strontium palladium fluoride (SrPdF6) in R-3, #148, oxygen-for-fluorine substitution, 1 out of 24 by DFT-PBEsol → net spin moment of the cell 1 μB